Computed values

Compound & Space group & Theory & Remark & E$_{mix}$ (ref. Pb$_{2}$SeTe and Pb$_{2}$STe, both P4/mmm) [meV/atom] \\
\hline
Pb$_{8}$Se$_{3}$STe$_{4}$ & No. 139 & HSE06 & doubtful: it includes the strain energy of another functional's geometry & -0.343 \\